DFT results

CeNi₂P₂ (I4/mmm, No. 139), neutral cerium vacancy defect (Vac_Ce), 25 atoms/cell
functional: HSE06
remark: doubtful: the average over energy may be far from the value at the Fermi level itself, and can even change the other way
mean density of states in a window of roughly ±0.4 eV centred on E_F: 0.387 states/eV per atom